DFT results

1. amorphous GaZnO_x (Ga/Zn = 2/1), Ga atom (bonded to 4 O; 3.11 Å from the defect) at interstitial H (charge +1; as a hydroxyl; nearest metals Zn at 2.3 Å, Ga at 2.4 Å, Zn at 2.8 Å, Ga at 3.0 Å and Ga at 3.1 Å): r²SCAN (remark: not checked against measurements; a learned potential made the glass; without the cell's charged background, about 0.2 eV higher per unit of positive charge; with the core hole its sign may differ) initial-state ΔBE(Ga 1s) vs. the Ga mean in the defect-free film 0.18 eV, initial-state ΔBE(Ga 1s) vs. the same atom without the defect 0.02 eV
2. In-Ga-Zn oxide (amorphous, 2:3:1 metal atomic ratio), Ga atom (bonded to 5 O; 3.81 Å from the defect) at interstitial H (charge -1; as a hydroxyl; nearest metals In at 2.6 Å, Ga at 2.8 Å, In at 2.9 Å, Ga at 3.0 Å and In at 3.1 Å): r²SCAN (remark: not checked against measurements; a learned potential made the glass; metals trap two of the electrons, and in HSE06 such forms are almost never as stable as charge +1; includes a lasting rearrangement of the glass; without the cell's charged background, about 0.2 eV higher per unit of positive charge; with the core hole its sign may differ) initial-state ΔBE(Ga 1s) vs. the Ga mean in the defect-free film 0.02 eV, initial-state ΔBE(Ga 1s) vs. the same atom without the defect -0.19 eV
3. In-Ga-Zn oxide (amorphous, 1:4:1 metal atomic ratio), Ga atom (bonded to 4 O; 3.19 Å from the defect) at an O vacancy holding one H (charge -1; as H on metal; the missing O was bonded to 2 Ga and 1 Zn; nearest metals Zn at 1.6 Å, Ga at 1.7 Å, Ga at 1.9 Å, Ga at 3.2 Å and Ga at 3.2 Å): r²SCAN (remark: not checked against measurements; a learned potential made the glass; metals trap two of the electrons, and in HSE06 such forms are almost never as stable as charge +1; without the cell's charged background, about 0.2 eV higher per unit of positive charge; with the core hole its sign may differ) initial-state ΔBE(Ga 1s) vs. the Ga mean in the defect-free film 0.43 eV, initial-state ΔBE(Ga 1s) vs. the same atom without the defect -0.02 eV
4. amorphous GaZnO_x (Ga/Zn = 5/1), Ga atom (bonded to 4 O; 3.28 Å from the defect) at an O vacancy (charge 0; the missing O was bonded to 2 Ga and 1 Zn; nearest metals Ga at 1.2 Å, Ga at 1.6 Å, Zn at 2.5 Å, Ga at 3.1 Å and Ga at 3.3 Å): r²SCAN (remark: not checked against measurements; a learned potential made the glass; with the core hole its sign may differ) initial-state ΔBE(Ga 1s) vs. the Ga mean in the defect-free film 0.14 eV, initial-state ΔBE(Ga 1s) vs. the same atom without the defect -0.12 eV
5. amorphous In-Ga oxide (In:Ga = 1:5), Ga atom (with a share of the trapped electrons; neighbours O at 1.89, 1.95 and 1.97 Å; nearest metal Ga at 2.52 Å; 1.97 Å from the defect) at an O vacancy holding one H (charge -1; as H on metal; the missing O was bonded to 1 In and 2 Ga; nearest metals Ga at 1.3 Å, Ga at 2.0 Å, In at 2.2 Å, Ga at 3.5 Å and Ga at 3.6 Å): r²SCAN (remark: not checked against measurements; a learned potential made the glass; metals trap two of the electrons, and in HSE06 such forms are almost never as stable as charge +1; without the cell's charged background, about 0.2 eV higher per unit of positive charge; with the core hole its sign may differ) initial-state ΔBE(Ga 1s) vs. the Ga mean in the defect-free film -0.67 eV, initial-state ΔBE(Ga 1s) vs. the same atom without the defect -0.56 eV
6. In-Ga-Zn oxide (amorphous, 3:2:1 metal atomic ratio), Ga atom (bonded to 4 O; 3.14 Å from the defect) at an O vacancy (charge +2; the missing O was bonded to 1 In, 2 Ga and 1 Zn; nearest metals In at 2.3 Å, Zn at 2.4 Å, Ga at 2.6 Å, Ga at 2.7 Å and Ga at 3.1 Å): r²SCAN (remark: not checked against measurements; a learned potential made the glass; without the cell's charged background, about 0.2 eV higher per unit of positive charge; with the core hole its sign may differ) initial-state ΔBE(Ga 1s) vs. the Ga mean in the defect-free film -0.10 eV, initial-state ΔBE(Ga 1s) vs. the same atom without the defect -0.12 eV
7. amorphous InGaO_x (In/Ga = 1/2), Ga atom (bonded to 4 O; 3.59 Å from the defect) at an O vacancy (charge +2; the missing O was bonded to 1 In and 2 Ga; nearest metals In at 2.4 Å, Ga at 2.5 Å, Ga at 2.6 Å, Ga at 2.8 Å and Ga at 3.2 Å): r²SCAN (remark: not checked against measurements; a learned potential made the glass; includes a lasting rearrangement of the glass; without the cell's charged background, about 0.2 eV higher per unit of positive charge; with the core hole its sign may differ) initial-state ΔBE(Ga 1s) vs. the Ga mean in the defect-free film 0.23 eV, initial-state ΔBE(Ga 1s) vs. the same atom without the defect 0.06 eV